Simulation summary

r²SCAN run on AgCr3F10 (space group P63mc) finished: largest single-site spin moment (m_max) = 2.880 μ_B
r²SCAN run on ordered Os2Al0.5Ga0.5O4 (space group F-43m) finished: average DOS within approximately ±0.4 eV of the Fermi level = 0.445 states/eV per atom, electron spin polarization in an energy window around EF = -45.43 %, largest single-site spin moment (m_max) = 0.534 μ_B
PBEsol run on HfMo5CN5 (space group P3m1), -2.25% (0001) biaxial strain finished: computed bandgap = 0.00 eV
PET-MAD-S 1.6 (machine-learned potential) run on ordered In0.5Ga0.5AlSe3 (space group R3), +2% strain along the [11-20] axis, no transverse cell relaxation finished: energy difference ΔE with respect to the unstrained lattice = 3.247 meV/atom, uniaxial stress σ (positive in tension) = 2.322 GPa
PBEsol run on Cd4Te3Se (space group P-43m), on the lattice of Hg4Te3Se finished: conduction-band effective mass = 0.05 m0
rev-vdW-DF2 run on VFeS2F2 (space group Pmm2) finished: computed bandgap = 0.00 eV
PBE run on TiNbRu4Al2 (space group R-3m), +1% (0001) biaxial strain finished: average DOS within approximately ±0.2 eV of the Fermi level = 0.569 states/eV per atom, energy difference ΔE with respect to the unstrained lattice = 3.331 meV/atom, average in-plane stress (tensile positive) = 3.612 GPa
PBE run on BaTiO2 (space group R3m), on the lattice of BaHfO2 finished: ⟨dNN⟩ = 2.117 angstrom, average Ti-site bond length (4 nearest neighbors) = 2.068 angstrom
PBE+D3 run on ordered Sn0.5Si1.5GeC (space group Pmm2), +1.2% (100) biaxial strain finished: average DOS within approximately ±0.2 eV of the Fermi level = 0.230 states/eV per atom
rev-vdW-DF2 run on Si5C7 (space group Amm2) finished: E_form = 0.83 eV atom⁻¹
PBE run on MgCdSn2O6 (space group R3), at 4 GPa finished: relative volume variation = -2.894 %
r²SCAN run on Ga2In3AlN6 (space group Amm2) finished: density ρ = 7.491 g/cm³, ⟨dNN⟩ = 2.106 angstrom, unit cell dimension a = 4.463 angstrom, b = 4.477 angstrom, lattice parameter c = 13.20 angstrom, average Ga-site bond length (6 nearest neighbors) = 2.198 angstrom